DFT results

[MACE-MPA-0 (machine-learned potential)] SmFe2C2 (space group I4/mmm), +1.5% biaxial strain in the (100) plane: cell volume per atom = 12.0 A^3/atom
[GGA-PBEsol] TaZnIn2 (space group P4/mmm): cell volume per atom = 18.3 A^3/atom
[SevenNet-l3i5 (machine-learned potential)] SrBa2PbTe4 (space group P2/m): cell volume per atom = 40.4 A^3/atom
[GGA-PBEsol] cubic Hf6WSi (space group Pm-3): cell volume per atom = 19.2 A^3/atom
[EAM (force field)] tetragonal Ti5Co4Ag (space group P4/mmm), uniaxial strain ε = +1% along [110] (remark: doubtful: it relaxed to a cell whose proportions differ from the given one's by over 8%): cell volume per atom = 14.9 A^3/atom
[HISS] trigonal Sr6IrO (space group P-31m), uniaxial strain ε = +0.8% along [0001]: cell volume per atom = 40.8 A^3/atom
[r²SCAN] monoclinic InAl2GaSb3As (space group Pm), under biaxial strain of +2% in the (001) plane: cell volume per atom = 29.8 A^3/atom
[GGA-PBEsol] trigonal BaAl2Hf2O8 (space group P-3): cell volume per atom = 17.4 A^3/atom
[PET-OMat-S (machine-learned potential)] monoclinic Ga3AlN2Sb2 (space group Pm): cell volume per atom = 19.3 A^3/atom
[DFT-LDA] cubic BaSr3O4 (space group Pm-3m): cell volume per atom = 17.3 A^3/atom
[SevenNet-0 (machine-learned potential)] cubic FePt2Ge (space group Fm-3m): cell volume per atom = 15.3 A^3/atom
[HSEsol] Ti2WGe2 (space group P4/mbm): cell volume per atom = 15.0 A^3/atom